Q: What does r2SCAN+rVV10 give for I-42d AgGaS2(103)/I-42d CuGaSe2(103), fit 2 (remark: not checked against measurements)?
A: The hole barrier from AgGaS2 into CuGaSe2 is -0.87 eV and the electron barrier from CuGaSe2 into AgGaS2 is 0.14 eV.

Task: estimate the r2SCAN+rVV10 result for Co(0001) on LiCl(001) (rock salt structure).
Answer: film–substrate separation 2.71 Å